Relaxed structures from a DFT study of the aqueous equilibrium [In(CH2N5)(CH3N5)(OH)(H2O)3]⁺ ⇌ [In(CH2N5)2(OH)(H2O)3] + H⁺; ligand, in any protonation state: 5-aminotetrazolate

They can include metastable forms and fragments. Learned potentials proposed many of the starting structures.

A dissolved species (2 C, 11 H, 1 In, 10 N and 4 O atoms, singlet), relaxed in B3LYP-D4 in a continuum of water:
28
pbc="F F F"
In 0.044 -0.014 0.236
N 1.927 2.262 2.342
C 0.851 2.78 1.694
N 0.09 2.099 0.813
N -0.833 2.981 0.354
N -0.633 4.119 0.928
N 0.412 4.045 1.776
H 2.232 2.748 3.179
H 1.999 1.24 2.343
N 1.178 -2.439 -2.234
C -0.053 -2.699 -1.641
N -0.548 -1.972 -0.627
N -1.756 -2.498 -0.347
N -1.979 -3.477 -1.167
N -0.929 -3.638 -1.995
H 1.96 -2.592 -1.592
H 1.323 -2.998 -3.076
O 1.637 -0.506 1.476
O 1.318 0.289 -1.635
O -1.648 0.847 -1.122
O -1.686 -0.561 1.657
H 1.55 -1.413 1.806
H 1.358 -0.581 -2.116
H 0.924 0.922 -2.259
H -1.731 1.78 -0.806
H -2.512 0.43 -0.967
H -2.342 0.146 1.776
H -2.154 -1.298 1.203

A dissolved species (2 C, 11 H, 1 In, 10 N and 4 O atoms, singlet), relaxed in B3LYP-D4 in a continuum of water:
28
pbc="F F F"
In 0.849 0.758 -0.418
N -1.448 -1.534 -1.99
C -0.44 -2.121 -1.355
N 0.556 -1.495 -0.703
N 1.368 -2.446 -0.19
N 0.94 -3.61 -0.484
N -0.19 -3.442 -1.214
H -1.447 -0.496 -2.007
H -2.146 -2.085 -2.478
N -2.642 1.019 0.685
C -1.703 0.865 1.658
N -0.389 0.684 1.427
N 0.181 0.507 2.643
N -0.739 0.583 3.547
N -1.94 0.805 2.978
H -2.282 1.258 -0.244
H -3.514 1.458 0.965
O 2.366 1.027 -1.812
O 2.454 0.092 1.194
O -0.866 1.167 -1.59
O 1.247 2.953 0.311
H -0.717 -4.241 -1.567
H 3.226 0.953 -1.373
H 2.653 -0.853 1.061
H 1.92 0.132 2.025
H -0.639 1.699 -2.367
H 1.231 3.077 1.275
H 2.112 3.288 0.021

A dissolved species (2 C, 9 H, 1 In, 10 N and 3 O atoms, singlet), relaxed in B3LYP-D4 in a continuum of water:
25
pbc="F F F"
In 0.046 -1.13 -0.39
N 2.123 0.722 1.863
C 2.249 1.04 0.584
N 1.579 0.484 -0.447
N 1.995 1.091 -1.583
N 2.872 1.975 -1.32
N 3.054 1.968 0.021
H 2.655 1.213 2.574
H 1.421 -0.011 2.093
N -2.561 -0.037 1.852
C -2.825 0.055 0.524
N -1.94 -0.24 -0.452
N -2.56 0.051 -1.625
N -3.745 0.484 -1.36
N -3.96 0.506 -0.03
H -1.714 -0.555 2.11
H -3.356 -0.083 2.48
O 0.126 -1.187 1.721
O -0.103 -0.591 -2.7
O 0.552 -3.053 -0.892
H 3.717 2.602 0.47
H 0.353 -2.08 2.02
H 0.505 0.149 -2.888
H -1.015 -0.225 -2.767
H 0.531 -3.146 -1.857

A dissolved species (2 C, 11 H, 1 In, 10 N and 4 O atoms, singlet), relaxed in B3LYP-D4 in a continuum of water:
28
pbc="F F F"
In -1.396 0.185 -0.328
N -0.698 -1.38 2.895
C -0.07 -0.224 2.702
N -0.248 0.603 1.658
N 0.567 1.66 1.84
N 1.228 1.549 2.926
N 0.847 0.379 3.491
H -0.405 -1.995 3.648
H -1.253 -1.728 2.083
N 0.786 -0.128 -3.251
C 1.32 -0.58 -2.119
N 0.715 -0.627 -0.918
N 1.61 -1.122 -0.035
N 2.718 -1.383 -0.612
N 2.569 -1.053 -1.918
H -0.242 0.038 -3.22
H 1.277 -0.264 -4.129
O -2.008 -1.675 0.499
O -3.077 1.28 0.315
O -1.795 0.041 -2.41
O -0.321 2.314 -0.759
H 1.246 0.064 4.376
H 3.328 -1.177 -2.588
H -1.728 -2.4 -0.078
H -2.969 2.21 0.07
H -2.527 0.632 -2.641
H 0.243 2.495 0.021
H 0.283 2.286 -1.518

A dissolved species with 12 outer waters (2 C, 35 H, 1 In, 10 N and 16 O atoms, singlet), relaxed in B3LYP-D4 in a continuum of water:
64
pbc="F F F"
In 0.391 1.236 -1.104
N -1.923 -1.302 -2.122
C -0.68 -1.739 -1.966
N 0.43 -0.981 -1.821
N 1.472 -1.831 -1.732
N 1.076 -3.042 -1.804
N -0.262 -3.024 -1.95
H -2.054 -0.274 -2.064
H -2.705 -1.959 -2.046
N -2.816 0.749 0.7
C -1.663 0.443 1.377
N -0.435 0.437 0.833
N 0.4 0.029 1.805
N -0.285 -0.199 2.875
N -1.59 0.04 2.653
H -2.648 1.185 -0.215
H -3.513 1.234 1.262
O 1.597 2.095 -2.605
O 2.331 0.893 0.125
O -1.583 1.425 -1.84
O 0.246 3.305 -0.206
H -0.847 -3.902 -1.977
H 2.183 1.432 -3.002
H 3.009 0.331 -0.351
H 2.024 0.39 0.915
H -1.531 1.942 -2.663
H 0.1 3.367 0.782
H 1.063 3.815 -0.427
O -0.407 2.963 -4.218
H -0.437 2.406 -5.01
H 0.38 2.634 -3.704
O 3.629 3.028 1.233
H 3.226 2.221 0.832
H 4.573 2.826 1.319
O -3.988 -3.299 -1.439
H -4.122 -2.826 -0.575
H -4.871 -3.42 -1.817
O -2.017 -5.101 -1.948
H -1.902 -5.731 -1.221
H -2.799 -4.547 -1.698
O -0.24 3.418 2.41
H -0.524 4.301 2.686
H 0.613 3.252 2.897
O 2.12 2.918 3.625
H 2.065 2.01 4
H 2.73 2.876 2.855
O 3.958 -0.629 -1.319
H 4.577 -1.187 -0.824
H 3.191 -1.212 -1.537
O 2.785 -5.373 -1.726
H 2.195 -4.588 -1.729
H 2.94 -5.557 -0.788
O 2.627 4.212 -1.223
H 2.422 3.42 -1.786
H 3.156 3.872 -0.474
O -4.283 -1.78 0.764
H -3.812 -0.937 0.578
H -4.053 -1.963 1.703
O -3.449 -1.904 3.437
H -2.824 -1.146 3.301
H -4.129 -1.565 4.039
O 1.634 0.444 4.847
H 2.335 -0.224 4.809
H 0.915 0.092 4.271

A dissolved species with 12 outer waters (2 C, 35 H, 1 In, 10 N and 16 O atoms, singlet), relaxed in B3LYP-D4 in a continuum of water:
64
pbc="F F F"
In 0.685 -0.04 0.954
N 2.889 2.594 1.959
C 1.638 2.99 1.629
N 0.622 2.151 1.342
N -0.429 2.933 1.009
N -0.066 4.167 1.096
N 1.219 4.259 1.48
H 3.489 3.28 2.407
H 2.983 1.615 2.25
N 2.451 -2.446 -1.126
C 1.186 -2.811 -0.724
N 0.444 -2.111 0.158
N -0.726 -2.768 0.27
N -0.692 -3.793 -0.517
N 0.485 -3.863 -1.156
H 3.102 -2.355 -0.329
H 2.83 -3.075 -1.833
O 2.302 -0.27 2.282
O 2.149 0.365 -0.704
O -0.964 0.585 -0.526
O -0.915 -0.501 2.45
H 1.975 -0.469 3.173
H 2.371 -0.474 -1.168
H 1.766 0.998 -1.384
H -1.283 1.465 -0.247
H -1.765 -0.014 -0.543
H -1.592 0.252 2.498
H -1.412 -1.306 2.226
O 0.953 1.989 -2.407
H 1.036 2.973 -2.294
H 0.054 1.766 -2.116
O 2.87 5.711 -0.241
H 2.769 6.673 -0.171
H 2.307 5.339 0.484
O -2.55 1.539 2.488
H -2.048 2.146 1.907
H -3.337 1.252 1.958
O 1.165 4.7 -2.227
H 1.833 5.045 -1.591
H 0.318 5.074 -1.894
O -3.831 -2.486 -2.589
H -3.529 -3.412 -2.416
H -4.795 -2.544 -2.667
O 3.761 -2.27 1.45
H 4.663 -2.202 1.792
H 3.254 -1.476 1.814
O -2.74 -4.95 -2.001
H -2.089 -4.626 -1.326
H -3.302 -5.589 -1.537
O -4.614 0.559 0.994
H -4.104 -0.139 0.514
H -5.266 0.081 1.529
O -1.091 5.805 -0.942
H -1.959 5.46 -1.197
H -0.848 5.304 -0.124
O -2.991 -1.14 -0.38
H -3.324 -1.594 -1.198
H -2.416 -1.799 0.062
O 2.155 -4.416 2.157
H 1.264 -4.037 2.167
H 2.742 -3.659 1.92
O -0.171 -5.699 -3.242
H 0.239 -5.097 -2.58
H -1.12 -5.637 -3.023
